When C<sub>8</sub>GeSi<sub>7</sub> in Cm is calculated with r2SCAN, the formation enthalpy is -0.27 eV atom⁻¹.